Computed values

crystal & symmetry & functional & remark & top zone-centre optical mode [cm^-1] \\
\hline
KScBi₂O₆ & R3 & SevenNet-0 (machine-learned potential) & without LO-TO splitting & 500 \\